Calculated properties

With RPBE at r2SCAN's lattice, we obtain for Mg on Ga's site next to Si on Ga's site in beta-Ga2O3 (space group C2/m) (charge 0, at a 6-fold site of Ga and a 4-fold site of Ga, C1 symmetry) a mean distance from Si to 4 O neighbours (for the defect's Si) of 1.655 Å.